formula & system & theory & remark & vertical level above valence band of Ge (charge +1 to 0) [eV] & relaxation energy after the vertical transition (charge +1 to 0) [eV] & mass-weighted displacement ΔQ between the charge states (+1/0) [amu^½ Å] \\
\hline
an O vacancy near the interface of GeO2 on Ge(111) & 1.4 Å into the amorphous GeO2 from interface 1, at a site bonded to 2 Ge & HSE06 hybrid DFT & one site in one model; one charge is only metastable; not converged with the cell's size; this method missed its lab check; includes rebonding & 0.80 & 2.32 & 16.2 \\